Simulation summary

clean Si(001)-2×1, reaction SiH4(g) → SiH3* + H* (dissociative adsorption) at the two atoms of one dimer (bare Si and bare Si), 2.36 nm² cell by transition-state theory on r2SCAN+rVV10 (remark: this method missed its lab check on barriers) -> log10 of the rate constant in s⁻¹ from the adsorbed state at 800 °C 11.0, log10 of the rate constant in s⁻¹ from the adsorbed state at 1000 °C 11.1